Computed values

Q: What does LDA give for HfSnO4 in Cmmm?
A: The lowest optical phonon at the zone centre (negative if imaginary) is 116.6 cm⁻¹ and the mean electronic relative permittivity is 4.574.

Q: What does r2SCAN give for hcp iron in P63/mmc (remark: doubtful)?
A: The lowest optical phonon at the zone centre (negative if imaginary) is 240.9 cm⁻¹.